{"formula": "ordered Cd0.6Zn0.4S0.8Se0.2", "sg": "No. 160", "xc": "PET-OMat-S (machine-learned potential)", "C44 [GPa]": 18.44, "νH": 0.330, "isotropic aggregate VP [km/s]": 4.245, "vt (polycrystal) [km/s]": 2.136, "Debye temperature from elastic constants [K]": 245.9}